Simulation summary

| compound | system | method | remark | mean energy of the second-lowest majority-spin V d level in the conduction band relative to the VBM [eV] | onset of the second-lowest majority-spin V d-derived conduction-band level above the VBM [eV] | top of the second-lowest majority-spin V d-derived conduction-band level, measured from the valence band maximum [eV] | filling of the second-lowest majority-spin V d level in the conduction band [%] | fraction on the vanadium atom of the second-lowest majority-spin V d level in the conduction band [%] |
|---|---|---|---|---|---|---|---|---|
| InGaZnO4 (space group R3m) doped with 1.4×10²¹ cm⁻³ V on 11.1% of the Ga sites | crystal with Ga and Zn in separate layers, periodic array of neutral dopants, at the undoped r2SCAN lattice, site symmetry m, no spin-orbit coupling | TASK on r2SCAN geometries | not checked against measurements; another form is close in energy, and other methods may prefer it | 5.54 | 5.24 | 6.11 | 0.0 | 47 |